First-principles data

gaseous Ir(MeCp)(CO)2 (name: dicarbonyl(methylcyclopentadienyl)iridium) was studied in G0W0@ωB97X-D3(BJ)//ωB97X-D3(BJ) (remark: not checked against measurements), where its binding energy of occupied level 1 (counted from the highest, with levels of like energy grouped) equals 7.5 eV, its binding energy of occupied level 2 (counted from the highest, with levels of like energy grouped) equals 8.3 eV, its binding energy of occupied level 3 (counted from the highest, with levels of like energy grouped) equals 9.3 eV, its binding energy of occupied level 4 (counted from the highest, with levels of like energy grouped) equals 9.8 eV, its binding energy of occupied level 5 (counted from the highest, with levels of like energy grouped) equals 10.1 eV and its binding energy of occupied level 6 (counted from the highest, with levels of like energy grouped) equals 10.8 eV.
gaseous ReOCl3 (name: trichlorooxorhenium) was studied in G0W0@ωB97X-D3(BJ)//ωB97X-D3(BJ) (remark: not checked against measurements), where its binding energy of occupied level 1 (counted from the highest, with levels of like energy grouped) equals 9.2 eV, its binding energy of occupied level 2 (counted from the highest, with levels of like energy grouped) equals 11.8 eV, its binding energy of occupied level 3 (counted from the highest, with levels of like energy grouped) equals 12.3 eV, its binding energy of occupied level 4 (counted from the highest, with levels of like energy grouped) equals 12.4 eV, its binding energy of occupied level 5 (counted from the highest, with levels of like energy grouped) equals 13.0 eV and its binding energy of occupied level 6 (counted from the highest, with levels of like energy grouped) equals 13.4 eV.
Within G0W0@ωB97X-D3(BJ)//ωB97X-D3(BJ), gaseous HfCl(OMe)3 (name: chlorotrimethoxohafnium) (remark: not checked against measurements) is found to have a binding energy of occupied level 1 (counted from the highest, with levels of like energy grouped) of 10.5 eV, a binding energy of occupied level 2 (counted from the highest, with levels of like energy grouped) of 10.6 eV, a binding energy of occupied level 3 (counted from the highest, with levels of like energy grouped) of 11.1 eV, a binding energy of occupied level 4 (counted from the highest, with levels of like energy grouped) of 11.3 eV, a binding energy of occupied level 5 (counted from the highest, with levels of like energy grouped) of 11.7 eV and a binding energy of occupied level 6 (counted from the highest, with levels of like energy grouped) of 12.3 eV.
Within G0W0@ωB97X-D3(BJ)//ωB97X-D3(BJ), gaseous HfCp(NMe2)2 (name: (cyclopentadienyl)bis(dimethylamido)hafnium) (remark: not checked against measurements) is found to have a binding energy of occupied level 1 (counted from the highest, with levels of like energy grouped) of 5.4 eV, a binding energy of occupied level 2 (counted from the highest, with levels of like energy grouped) of 7.9 eV, a binding energy of occupied level 3 (counted from the highest, with levels of like energy grouped) of 8.2 eV, a binding energy of occupied level 4 (counted from the highest, with levels of like energy grouped) of 8.9 eV, a binding energy of occupied level 5 (counted from the highest, with levels of like energy grouped) of 9.1 eV and a binding energy of occupied level 6 (counted from the highest, with levels of like energy grouped) of 11.0 eV.